Simulation summary

With r²SCAN, we obtain for the (012) surface of CaMo5O8 [P21/c] a surface energy σ of 2.08 J/m².
With r2SCAN+rVV10, we obtain for the Hf3O(11-26) surface [R-3c, No. 167] a surface energy σ of 2.50 J/m².
Calculations on the Sr3Ni2Ga9(130) surface [Immm, No. 71] (spin-unpolarized) with r2SCAN+rVV10 yield a surface energy σ of 0.97 J/m².
Calculations on the ottemannite Sn2S3(103) surface with r2SCAN+rVV10 yield a surface energy σ of 0.28 J/m².
With r²SCAN, we obtain for the Nb3N2(11-23) surface [R-3c, No. 167] a surface energy σ of 2.21 J/m².
With r2SCAN+rVV10, we obtain for the SnTe5(001) surface [P2/m, No. 10] a surface energy σ of 0.25 J/m².
Calculations on the MgZrO3(10-14) surface [R-3, No. 148] with r²SCAN yield a surface energy σ of 1.12 J/m².
Calculations on the V12Ga3Ge(103) surface [Pmmm, No. 47] with r²SCAN yield a surface energy σ of 2.34 J/m².
With r2SCAN+rVV10, we obtain for the Ag2BeSnSe4(112) surface [I-42m, No. 121] (remark: may be polar) a surface energy σ of 0.50 J/m².
Calculations on the (113) surface of ZrNbAl6 [P4/mmm] with r²SCAN yield a surface energy σ of 1.85 J/m².
With r²SCAN, we obtain for the Fe2Pt(103) surface [I4/mmm, No. 139] a surface energy σ of 1.83 J/m².
Calculations on the MgNiIn(011) surface [Fddd, No. 70] (spin-unpolarized) with GGA-PBEsol yield a surface energy σ of 1.11 J/m².
Calculations on the (10-14) surface of SrGe(BO3)2 [R-3] with r²SCAN yield a surface energy σ of 0.71 J/m².
With r²SCAN, we obtain for the ScCoC2(001) surface [P4/nmm, No. 129] (spin-unpolarized) a surface energy σ of 1.68 J/m².
Calculations on the (01-11) surface of Sr24CeHf5O36 [P-3] with r²SCAN yield a surface energy σ of 0.98 J/m².
Calculations on the HgZn2Se3(010) surface [Cc, No. 9] with r2SCAN+rVV10 yield a surface energy σ of 0.43 J/m².